With HSE06, we obtain for a Ni$_{B}$ center in boron nitride (BN) (space group F$\bar{4}$3m, no. 216) (charge -1, spin 1, about Cs symmetry, nucleus: Ni with 4 N at 1.81 to 1.82 Å, part of the defect and with the most spin) (remark: transition-metal guests' couplings missed their lab check; much of the isotropic part may be the PAW potential's error; the orbital term is left out, and may be large) a nickel-61 hyperfine coupling tensor eigenvalue closest to zero of 14.1 MHz, a ⁶¹Ni principal hyperfine coupling constant of intermediate magnitude of 28.8 MHz, a largest-magnitude eigenvalue of the nickel-61 hyperfine coupling tensor of 82.8 MHz and a core-polarisation contribution to a$_{iso}$(⁶¹Ni) of 68.4 MHz.
With HSE06, we obtain for the N$_{i}$-Ti$_{Si}$ associate in 4H-carborundum (4H polytype, charge 0, spin 1/2, on the quasi-cubic site of Si, about Cs symmetry, nucleus: Si with 1 N at 1.67 Å and 3 C at 1.85 to 1.86 Å, 1.67 Å from the atom with the most spin) (remark: the isotropic part lacks core polarization) a ²⁹Si isotropic hyperfine coupling constant of 21.5 MHz and an axial component b of the ²⁹Si hyperfine tensor (A∥ = a + 2b) of 0.25 MHz.
Calculations on a W atom (in C6O5W; bonded to 6 C, and to Al of the surface) of reacted W(CO)6 (split into C6O5W (on Al) and O (on Al)) on clean Al(111) (θ = 0.91 nm⁻²) with r2SCAN on r2SCAN+rVV10 geometries (remark: other products may be lower) yield a ground-state Bader charge of W of 1.48 e, a Bader atomic charge q(W) in the core-hole final state, hole charge counted of 1.20 e and a Bader electron gain ΔN of the adsorbate in response to core ionization (overestimates the transferred charge) of 0.60.
Calculations on the H$_{i}$-Al$_{Y}$ associate in cubic yttrium(III) oxide (space group Ia$\bar{3}$, no. 206) (charge +2, spin 1/2, on the Y site with 6 O at a mean 2.28 Å, about C1 symmetry, nucleus: O with 1 Al at 1.82 Å and 3 Y at 2.38 to 2.60 Å, 2.93 Å from the atom with the most spin) with PBEsol on HSE06 geometries yield a Fermi contact hyperfine coupling a$_{iso}$ of ¹⁷O of -3.62 MHz, a ¹⁷O anisotropic HFCC A$_{aniso}$ (A∥ = A$_{iso}$ + 2A_aniso) of -10.1 MHz, a C$_Q$(¹⁷O) of -2.10 MHz and a spin density integrated over the atom's Voronoi cell of 0.065 electrons.
Calculations on HCOOH* → COOH* + H* on Ru(0001) precovered with 11.8 F/nm² (slab cell with a surface area of 1.02 nm²) with harmonic transition-state theory on RPBE//rev-vdW-DF2 (remark: any barrier to entering the layer is left out) yield a common logarithm of the reaction probability per surface collision from the gas phase at 300 °C, layer blocking not included of -17.2.
With harmonic transition-state theory on RPBE//rev-vdW-DF2, we obtain for the ethylcyclopentadienyl elimination step Al(N(CH$_3$)$_2$)(EtCp)* ⟶ Al(N(CH$_3$)$_2$)* + EtCp* on a CoAl(110) slab with mixed Al/Co termination (remark: an adsorbate's ring lies on the surface, and has nearly left its metal; the program warned about an electronic state) a log10 of the forward rate constant in s⁻¹ at 200 °C of 12.5, a log10 of the forward rate constant in s⁻¹ at 300 °C of 12.8 and a log10 of the forward rate constant in s⁻¹ at 400 °C of 13.0.
With DD-PBE0 on r2SCAN geometries, we obtain for an extra Ru atom in amorphous Y2O3 (mean over cells' lowest sites) (remark: not checked against measurements; a learned potential made the glass) a transition level ε(4+/3+) measured from the VBM of 1.88 eV, a transition level ε(3+/2+) measured from the VBM of 2.62 eV, a transition level ε(2+/+) measured from the VBM of 3.78 eV and a transition level ε(+/0) measured from the VBM of 3.88 eV.
With B3LYP-D4/C-PCM, we obtain for the second transition state (TS2) in the mechanism by which H$_3$PO$_4$ cleaves the Si–O bond of SiF$_3$-OSiH$_3$ (a cluster representing SiO$_2$) in water (2 further explicit waters, etchant at 1 mol/L, associative path; at this point: Si-O forms) a Si-O bond distance (bond to the leaving group) of 1.681 Å, an abs(ν$_{imag}$) of 79 cm⁻¹, a r(Si–O, forming) of 2.963 Å and a ∠(incoming group···central atom–leaving group) of 72 degrees.
With r2SCAN, we obtain for layered hexagonal (held flat) AlN with In on 4.17% of the cation sites and Lu on 4.17% of the cation sites (stress-free, one quasi-random Al44In2Lu2N48 cell) (remark: not checked against measurements) a cell length a of 3.336 Å and a c of 4.226 Å.
Calculations on interstitial H in amorphous SnO2 (mean over sites) with HISS (remark: a learned potential made the glass; not checked against measurements; some of its traps are shallow in r2SCAN, and may ionise in a larger cell) yield a transition level ε(+/-) measured down from the CBM of -0.56 eV and a thermodynamic transition level ε(+1/-1) measured downwards from the CBM, after any downhill hop in each charge state of -0.57 eV.
With r2SCAN-D4//ωB97X-D3(BJ), we obtain for the product complex for the gas-phase ligand-exchange reaction RhCl3 + SiH(CH3)3 → RhHCl2 + SiCl(CH3)3 (total electron spin 0) (remark: not checked against measurements; a ground state's spin is unsure) a H − H(separated reactants) at 298 K of -191.8 kJ mol⁻¹.
With PBEsol, we obtain for the band of the C-H stretch of CH bonded to three C (16 modes per cell) on diamond(100)-(2×1), with one H on each dimer atom (1.0 nm² per periodic cell) (remark: not checked against measurements; rough, from few k-points) an in-plane IR intensity per cell (x + y) of 380 km/mol.
With HISS + transition-state theory with r2SCAN prefactors, we obtain for single hydrogen atom at an oxygen vacancy site in amorphous Al-Sn-Zn oxide, cation ratio Al:Sn:Zn = 1:2:4 (averaged over sites) (remark: a learned potential made the glass; not checked against measurements) a log10(rate/s⁻¹) at T = 100 °C, hydroxyl formation from H bound to metal, lowest-barrier hop, defect charge +1 of -4.8, a log10(rate/s⁻¹) at T = 250 °C, hydroxyl formation from H bound to metal, lowest-barrier hop, defect charge +1 of 0.5 and a log10(rate/s⁻¹) at T = 400 °C, hydroxyl formation from H bound to metal, lowest-barrier hop, defect charge +1 of 3.4.
With ωB97X-D3(BJ), we obtain for the precursor complex in the gas-phase ligand metathesis of TaHBr$_4$ with AlH$_3$ giving TaH$_2$Br$_3$ and AlH$_2$Br (2S+1 = 1) a r(Al–Br) for the bond made in the reaction of 3.40 Å and a MBO(Al–Br) for the bond formed during the reaction of 0.00.
With RPBE on r2SCAN+rVV10 geometries, we obtain for a shorted capacitor of polar (Pca21) Hf0.5Zr0.5O2 (111) between Pt(111) electrodes (6 cation planes thick, ordered alloy, fcc Pt strained to fit the film, abrupt single-domain model, polarization counted from cubic fluorite, with 1/2 N added for each outermost cation at its top interface) (remark: not checked against measurements; an electrode reconstructed) a polarisation-induced change in mean electron barrier Δφ$_n$ (both interfaces, up state minus down state) of -0.36 eV and an energy per unit area for upward polarization relative to downward of -0.15 J/m².
With PBEsol on r2SCAN geometries, we obtain for interstitial Zr in amorphous TiSi (initially placed in the largest voids and relaxed, averaged over sites) (remark: not checked against measurements; a learned potential made the glass) an insertion energy relative to bulk Zr of -0.42 eV.
With rev-vdW-DF2, we obtain for the reaction AlH(iPr-amd)* → Al(iPr-amd)* + H* on Al/Cu-terminated θ-CuAl2(101) (iPr-amd: N,N'-diisopropylacetamidinate) (remark: this method missed its lab check) an intrinsic activation energy of the surface step, from the adsorbed reactant of 0.38 eV.
With optB86b-vdW, we obtain for a bilayer of MoSSe (S-Mo-Se from the bottom) on MoSSe (Se-Mo-S from the bottom) sliding from AbA BcB to AbA CaC stacking (at +4% biaxial strain, sites lettered from the bottom, anions in capitals) (remark: the same calculation in r2SCAN+rVV10 missed its lab check; sensitive to the choice of valence shells) a width of a shear domain wall in the Frenkel–Kontorova model of 3.28 nm.
With r2SCAN-D4/SMD//B3LYP-D4, we obtain for the aqueous cleavage of the In-P bond of In(OH)2(H2O)-PH2 (a cluster model of InP) by OH⁻ (1 further explicit water, etchant at 1 mol/L, a second alternative to the lowest path found, hydrolysis) (remark: this method missed its lab check; the metal has fewer neighbors than in many solids, so may react far more easily than its film; the metal may hold too few waters; with so few waters the barrier may be far off; ωB97M-V's barriers on metals are below measured ones) a Gibbs free energy of activation ΔG‡ at 25 °C for the greatest climb from the reactants or any previously reached minimum of 109.3 kJ mol⁻¹.
Calculations on an O atom (neighbours Ga at 1.91 Å (which has 4 O), In at 2.25 Å (5 O), In at 2.26 Å (5 O), In at 2.53 Å (6 O); 3.18 Å from the defect) at an O vacancy (charge +2; the missing O was bonded to 2 In and 2 Ga; nearest metals Ga at 2.3 Å, In at 2.3 Å, Ga at 2.4 Å, In at 2.6 Å and Ga at 3.4 Å) in non-crystalline In-Ga oxide of metal composition In:Ga = 3:1 with LAK ΔSCF on r2SCAN geometries (remark: not checked against measurements; a learned potential made the glass; includes a lasting rearrangement of the glass; without the cell's charged background, about 0.2 eV higher per unit of positive charge) yield an O 1s chemical shift in binding energy, referenced to the average of all O sites in the defect-free film of 0.83 eV.
With harmonic transition-state theory on RPBE//rev-vdW-DF2, we obtain for Mo(C$_6$H$_6$)$_2$* dissociation into Mo(C$_6$H$_6$)* and C$_6$H$_6$* on Mo(321) with 10.8 preadsorbed NH per nm² (slab cell with a surface area of 1.67 nm²) (remark: a lower path may have been missed; may be too fast, as any rise to the separated fragments isn't counted) a common logarithm of the reaction probability per surface collision from the gas phase at 300 °C, layer blocking not included of -27.4.
With HSE06, we obtain for a Cl$_{O}$ center in dicopper oxide (Cu$_2$O) (space group Pn$\bar{3}$m, no. 224) (total magnetization (μB): 0 for q = +1, 1 for q = 0) (remark: it has rearranged away from the named sites; one charge is never the lowest (negative U); such values missed their lab check) a lattice relaxation energy in charge state +1, starting from the relaxed structure of charge state 0 of 0.95 eV.
With transition-state theory on RPBE//r2SCAN+rVV10, we obtain for the etch step (*O)SiF3 + HF(g) + NH3(g) → *OH + NH3(g) + SiF4(g) (HF breaking the last Si-O back bond, with NH3 as the proton's relay; once the site has reacted with 1 HF) on hydroxylated α-quartz SiO$_2$(0001) with 9.7 geminal silanols per nm² (1.44 nm² slab cell) (remark: r2SCAN+rVV10 missed its lab check on barriers; a barrierless path may exist; a lower path may exist; this method's largest rise lies between other states) a lg(k/s⁻¹) at 25 °C, reactant state an intermediate of -6.5, a lg(k/s⁻¹) at 250 °C, reactant state an intermediate of 2.3 and a lg(k/s⁻¹) at 600 °C, reactant state an intermediate of 7.1.
Calculations on gaseous SbCl3(NHMe2) (name: trichloro(dimethylamine)antimony) with ωB97M-V without VV10//ωB97X-D3(BJ) (remark: not checked against measurements) yield a rotationally averaged electronic polarisability in the static limit of 18.5 Å^3.